DFT results

With DFT-LDA, we obtain for a film, in (100) orientation, of HfSi (~14 Å thick) a calculated VBM–CBM gap of 0.00 eV.
Calculations on CeHf3O8 [Pm-3m] with HSE03 yield a calculated VBM–CBM gap of 3.46 eV.